GGA-PBEsol run on BaCu2Ga2 [No. 139] finished: near-Fermi-level density of states (DOS, window half-width ≈ 0.2 eV) = 0.583 states/eV per atom, Drude ħω_p (rms average over x, y and z) = 5.202 eV, ω_p (basal plane) = 5.727 eV, ω_p ∥ c = 3.946 eV, directionally averaged resistivity–mean free path product = 11.64 10⁻¹⁶ Ω m², basal-plane ρλ = 10.04 10⁻¹⁶ Ω m²
GGA-PBEsol run on OsSi2 [No. 225] finished: lowest zone-center optical phonon frequency (negative if imaginary) = 247.2 cm^-1
PET-OMat-S (machine-learned potential) run on FeNbTi2V2 [No. 12] finished: E_f = -0.06 eV atom⁻¹
HSE run on WAlB4 [P6/mmm] finished: lowest zone-center optical phonon frequency (negative if imaginary) = 115.3 cm^-1
HSE run on wulfenite (PbMoO4) [I41/a], at 12 GPa finished: calculated lowest direct bandgap = 3.096 eV
GGA-PBEsol run on AgZn2Zr [No. 123] (remark: without LO-TO splitting) finished: highest optical phonon frequency at Γ = 199 cm^-1
GGA-PBEsol run on B4TiY [No. 191] finished: E_f = -0.86 eV atom⁻¹
r2SCAN+D3(BJ) run on AuF2 [No. 64], uniaxially strained by +2% along [001] finished: near-Fermi-level density of states (DOS, window half-width ≈ 0.2 eV) = 0.445 states/eV per atom, total energy per atom referenced to zero strain = 0.361 meV per atom, uniaxial stress (tension positive) = 0.398 GPa